First-principles data

Si substituting for Al (14-fold site) in FeAl2 (Fd-3m) (1 in 16) was studied in DFT (PBEsol), where its spin polarisation near the Fermi level equals -0.79 %.

Au2Pd9Mn (No. 123) was studied in DFT (PBEsol) (remark: doubtful), where its spin polarisation near the Fermi level equals 5.82 %.

Within DFT (PBEsol), IrMgBa2O6 (No. 225) (remark: not the ground state) is found to have a spin polarisation near the Fermi level of 23.12 % and a largest spin moment on one atom of 0.940 μB.

Within MS0, tantalum incorporated on the vanadium sublattice (Ta_V) in pyrochlore V2Y2O7 (on 1 of 8 sublattice sites) is found to have a spin polarisation near the Fermi level of 99.88 %, a net spin moment of the cell of 8 μB and a largest spin moment on one atom of 1.310 μB.

Within r2SCAN meta-GGA, cobalt incorporated on the chromium sublattice (Co_Cr) in L12 Pt3Cr (No. 221) (on 1 of 8 sublattice sites) is found to have a spin polarisation near the Fermi level of 40.34 % and a largest spin moment on one atom of 3.175 μB.

Ruthenium incorporated on the titanium sublattice (Ru_Ti) in Cu3Au-type Pt3Ti (on 1 of 8 sublattice sites) was studied in HSE12s, where its spin polarisation near the Fermi level equals -24.42 %, its net spin moment of the cell equals 4.997 μB and its largest spin moment on one atom equals 3.158 μB.

Within DFT (PBEsol), the (110) surface of Ni2PtCo3Fe4 (No. 99) (6.0 Å thick film) (remark: doubtful) is found to have a spin polarisation near the Fermi level of -49.92 %.

Al3Cu6EuBa2 (No. 12) was studied in r2SCAN meta-GGA, where its spin polarisation near the Fermi level equals 41.06 %, its highest zone-centre vibration of the computed cell equals 320.6 cm⁻¹, its largest spin moment on one atom equals 6.903 μB and its energy of mixing from BaCu2Al and EuCu2Al in the R-3m structure equals 15.44 meV/atom.

The (100) surface of FeCoGa (I4mm) (5.7 Å film) was studied in HSE12s (remark: doubtful), where its spin polarisation near the Fermi level equals 7.27 %.

Within HLE17, an ultrathin sheet of Ga2Fe2S5 (No. 194) (2 layers thick) (remark: not the ground state) is found to have a spin polarisation near the Fermi level of -97.50 % and a largest spin moment on one atom of 3.480 μB.

Within r2SCAN meta-GGA, the (100) surface of AuPd8Fe2 (No. 12) (13.2 Å thick film) (remark: doubtful) is found to have a spin polarisation near the Fermi level of -44.68 %.

Within TM, a neutral Mo vacancy in SrMoF6 (Fm-3m) (32-atom cell) (remark: doubtful: the run may have ended in a false, metastable or unconverged electronic or spin state) is found to have a spin polarisation near the Fermi level of 39.05 %, a net spin moment of the cell of 3.791 μB and a largest spin moment on one atom of 1.069 μB.

The (100) surface of MgFe4Sn6 (I-42m) (9.8 Å film) was studied in HISS (remark: doubtful), where its spin polarisation near the Fermi level equals 16.10 %.

Within DFT (PBEsol), gold incorporated on the zinc sublattice (Au_Zn) in Zn2NiSr2P3 (No. 194) (on 1 of 12 sublattice sites) (remark: doubtful) is found to have a spin polarisation near the Fermi level of -3.08 % and a largest spin moment on one atom of 0.076 μB.

Manganese incorporated on the vanadium sublattice (Mn_V) in GaVMgO4 (No. 74) (on 1 of 4 sublattice sites) was studied in r2SCAN meta-GGA, where its spin polarisation near the Fermi level equals 99.99 %, its net spin moment of the cell equals 10 μB and its largest spin moment on one atom equals 3.643 μB.

Platinum incorporated on the copper sublattice (Pt_Cu) in CuAgSc4 (No. 123) (on 1 of 4 sublattice sites) was studied in r2SCAN meta-GGA, where its spin polarisation near the Fermi level equals 14.28 % and its largest spin moment on one atom equals 0.543 μB.